DFT results

Within binary-encounter-Bethe (BEB) theory on Hartree-Fock orbitals with an ωB97M-V threshold, gaseous Fe(CO)4(OH2) (name: aquatetracarbonyliron) (remark: not checked against measurements; its ionization threshold is unsure; Hartree-Fock's electronic state may differ from DFT's) is found to have a maximum total electron-impact ionization cross section of 15.5 Å² and an electron energy E_max at peak ionization cross section of 103 eV. Within ωB97M-V/SMD//B3LYP-D4 with no outer waters, aqueous [Pt(OH)(H2O)3]⁺ (square planar, singlet) is found to have an IAO charge on Pt of 0.91 e, an IAO charge on the hydroxide ligand of -0.56 e, an IAO charge per coordinated H2O (avg.) of 0.22 e and a partial charge on the most positive H atom from intrinsic atomic orbital analysis of 0.454 e. CF4 on TiN(111) with θ(O) = 1 ML in the next N lattice positions and θ(H) = 1/3 ML on top of the O (coverage 1.08 per nm², intact) was studied in r²SCAN+rVV10 (remark: an idealized termination), where its total Bader charge summed over the adsorbate atoms, net of nuclear charge equals -0.02 e and its work function shift upon adsorption equals 0.02 eV. Mo(NtBu)2(NMe2)2 adsorbed on amorphous SiO2 with 4.1 Si-CH3 per nm² (coverage 0.34 per nm², intact) was studied in RPBE-D3//r²SCAN+rVV10 (remark: not checked against measurements; one small patch, and a learned potential made the glass), where its adsorption energy E_ads (negative = exothermic) equals -0.93 eV. Within transition-state theory on HSE06-D3(BJ)//r²SCAN+rVV10, the reaction SiH3CH3(g) + H* → SiH2CH3* + H2(g) (exchange with a surface group; the two bonds swap partners) at a surface Ge atom next to Si on H-passivated Si(001)-2×1 (2.36 nm² cell) (remark: not checked against measurements) is found to have a base-10 logarithm of the forward reaction rate constant (s⁻¹) from the adsorbed complex at 800 °C of 3.6. the gas-phase reaction SiH3(OtBu) → SiH3 + OtBu was studied in CCSD(T)//PBE0-D3(BJ) (remark: not checked against measurements), where its reaction enthalpy for bond cleavage at 298 K equals 466.5 kJ/mol. An O atom (bonded to 1 In, 1 Ga and 2 Zn; 2.61 Å from the defect) at an O vacancy holding one H (charge -1; as H on metal; the missing O was bonded to 1 In, 1 Ga and 2 Zn; nearest metals Zn at 2.1 Å, In at 2.3 Å, Zn at 2.3 Å, Ga at 2.5 Å and Ga at 3.4 Å) in amorphous phase of In-Ga-Zn-O with 1:1:2 cation stoichiometry was studied in HSE06 on r²SCAN geometries (remark: such values missed their lab check; a learned potential made the glass; metals trap two of the electrons, and in HSE06 such forms are almost never as stable as charge +1; includes a lasting rearrangement of the glass), where its C_Q(¹⁷O) equals 2.62 MHz. [CeO(H2O)6]2+ = [Ce(OH)3(H2O)4]+ + H+ (aqueous) was studied in PBE0-D3(BJ)/SMD//B3LYP-D4 with 12 explicit outer waters (remark: the same calculation in ωB97M-V/SMD missed its lab check; the method's mean absolute error on like measurements is 2.2 log units), where its −log₁₀ Ka (T = 25 °C) equals 4.9. A Zn atom (bonded to 4 O; 2.48 Å from the defect) at interstitial H (charge +1; as a hydroxyl; nearest metals Zn at 2.4 Å, Zn at 2.5 Å, Ga at 2.6 Å, In at 2.8 Å and Zn at 2.8 Å) in amorphous InGaZnO4 (cooled at 270 K/ps) was studied in r2SCAN (remark: such values missed their lab check; a learned potential made the glass; includes a lasting rearrangement of the glass; the sign means little, as η is near 1), where its nuclear quadrupole coupling constant C_Q of ⁶⁷Zn equals -14.7 MHz and its quadrupolar asymmetry parameter ηQ equals 0.98. The reaction Mo(CO)6 → Mo(CO)5* + CO on wurtzite-type CoO(0001) surface with a bridging OH coverage of 5.7 nm⁻² (model of the native oxide of Co) (1.40 nm² cell, gas at 10 Pa) was studied in transition-state theory on rev-vdW-DF2//r²SCAN+rVV10 (remark: this method missed its lab check on sticking probabilities; this method nearly closes the oxide's gap), where its Arrhenius activation energy for reaction from the adsorbed state (250 °C) equals 0.74 eV, its log10 of the surface reaction rate constant relative to the adsorbed state, k in s⁻¹, T = 250 °C equals 4.7, its log10 of the reverse rate constant in s⁻¹ at 250 °C equals 8.1 and its log10 of the probability of reaction per gas-surface collision at 250 °C equals -9.4. Within r2SCAN, C_{O}–Zr_{Hf} in baddeleyite-type hafnium oxide (charge +4, at a 3-fold site of O, C1 symmetry, local vibrational mode: the 3rd highest of 3) (remark: its lab check passed, but had no case like this; may lie within the host's longitudinal optical band) is found to have a Δω_harm (¹²C→¹³C at defect C) of -4.4 1/cm. Within r2SCAN, Ga_{Al}–O_{i} in alpha-alumina (charge 0) (remark: such values missed their lab check) is found to have an O 1s binding energy shift relative to defect-free bulk in the initial-state approximation (single atom 3.6 Å from the defect centre) of -0.11 eV and an O 1s binding energy shift relative to defect-free bulk in the initial-state approximation (single atom 4.6 Å from the defect centre) of 0.15 eV. the arsenic–thallium neutral-atom pair in isolation (lowest electronic state found, classical scattering by the repulsive part of the potential, As striking Tl at rest, by laboratory energy) was studied in scalar-relativistic r²SCAN (remark: not checked against measurements), where its nuclear stopping cross-section Sn(E) at E = 137 eV equals 264 eV Å², its nuclear stopping cross-section Sn(E) at E = 410 eV equals 519 eV Å², its nuclear stopping cross-section Sn(E) at E = 1367 eV equals 993 eV Å² and its nuclear stopping cross-section Sn(E) at E = 4100 eV equals 1640 eV Å². The reaction Si-Si + HCl → Si-Cl + H-Si of one molecule with one Si-Si bond in hydrogenated amorphous silicon carbide (SiC:H) with 42% H (modelled as Si40C44H60) (at one 2.4 Å bond picked for a low transition state, with the attacked Si bonded to 3 C and 1 Si, and the leaving Si to 3 C and 1 Si at angles of 96°, 101° and 118° to the bond) was studied in rev-vdW-DF2 on r²SCAN+rVV10 geometries (remark: the same calculation in r2SCAN+rVV10 missed its lab check on reaction energies; the glass is a bond-switching model; other bonds change too), where its reaction energy relative to the gas-phase molecule and the pristine glass (negative = exothermic) equals -0.25 eV. Within B2GP-PLYP-D3(BJ)//ωB97X-D3(BJ), gaseous EtCp⁺ (triplet, cation of: ethylcyclopentadienyl radical) (remark: the singlet is spin-contaminated, so the true gap may differ much; a ground state's spin is unsure) is found to have an electronic energy of the singlet state with respect to the triplet state of 0.18 eV. Within r²SCAN+rVV10, a coherent, periodic (111) multilayer of perovskite-phase SrTiO3 and CaTiO3 (2 and 2 cation planes in turn, stress-free, space group P1) (remark: not checked against measurements) is found to have an effective coordination number of Ca of 8.5, a maximum atomic displacement of Ca relative to its ideal position of 0.18 Å, an average bond length at the Ti sites of 1.953 Å, a minimum Ti bond distance d_min of 1.920 Å, an effective coordination number of Ti of 6 and a maximum atomic displacement of Ti relative to its ideal position of 0.06 Å. the gas-phase dissociation ZrCl3(NMe2)⁺ → ZrCl3⁺ + NMe2 was studied in ωB97M-V//ωB97X-D3(BJ) (remark: not checked against measurements; a structure keeps a stray imaginary mode), where its energy of dissociation at 0 K equals 3.16 eV. the reaction Sc(MeCp)3(g) + 3 Al(CH3)3(g) → Al3Sc(s) + 9/2 cyclo[C(CH2)CHCHCHCH](g) + 21/2 H2(g) was studied in RPBE//rev-vdW-DF2 (remark: this method missed its lab check, putting depositions too far uphill), where its reaction energy (electronic) equals 10.66 eV, its reaction free energy ΔG(T = 200 °C, pi = 1 bar for each gas) equals 3.22 eV, its reaction free energy ΔG(T = 300 °C, pi = 1 bar for each gas) equals 2.06 eV and its reaction free energy ΔG(T = 400 °C, pi = 1 bar for each gas) equals 0.88 eV. the transition state of the gas-phase reaction Si(CH3)3(OCH3) + Si(O)(OSiH3)3 → Si(CH2)(CH3)2(OCH3) + Si(OH)(OSiH3)3 (doublet path; second reactant: a molecular model of a non-bridging oxygen, which is an Si-O radical; surface modeled: silica) was studied in ωB97X-D3(BJ), where its modulus of the imaginary frequency ω‡ equals 428 1/cm, its total Hirshfeld charge of the reactant 1 fragment equals 0.17 e and its α minus β electron population on the first reactant's atoms equals 0.28. the reaction Al(N(CH3)2)3I* → Al(N(CH3)2)2I* + N(CH3)2* on Al-terminated θ-CuAl2(001) was studied in r²SCAN+rVV10//rev-vdW-DF2 (remark: the same calculation in rev-vdW-DF2 missed its lab check; DFT didn't follow the whole path), where its barrier height from the adsorbed reactant to the transition state equals 0.75 eV. Within r²SCAN+rVV10, 1L-In2S3 (α-In2Se3 type) (at -1% biaxial strain, relaxed from a polar start, fourfold metal below and sixfold above) (remark: not checked against measurements; another form is lower than the polar one) is found to have a top of the valence band at 0.22 of the distance from Γ to M referred to the vacuum level above of -7.360 eV and an energy of the conduction band bottom at the zone centre with the top-side vacuum level set to zero of -5.710 eV. V_{O}–H_{i} in beta-gallium oxide (charge +1, on the O site with 3 Ga at 1.84 to 1.94 Å, atom: Ga with 1 H at 1.62 Å and 3 O at 1.84 to 1.86 Å, 1.6 Å from the defect) was studied in HSE06 ΔSCF on r²SCAN geometries (remark: such values missed their lab check, which had only other elements; the H fills the vacancy), where its Ga 2p core-level shift relative to the same site in the perfect crystal equals 0.44 eV and its Ga 2p core-level binding energy shift relative to the average over Ga sites in the perfect crystal equals 0.48 eV. Within B2GP-PLYP-D3(BJ)//ωB97X-D3(BJ), the gas-phase reaction e + BHF2 → BF2 + H⁺ + 2e (remark: not checked against measurements) is found to have a thermochemical reaction threshold ΔE(0 K) of 18.13 eV. Within rev-vdW-DF2//PBE0-D3(BJ), the gas-phase reaction Al(acac)(CH3)2 → Al(CH3C(O)CHC(CH2)O)(CH3) + CH4 (acac: acetylacetonate) (remark: the same calculation in ωB97M-V missed its lab check) is found to have a ΔH_rxn at 298 K of 90.5 kJ/mol.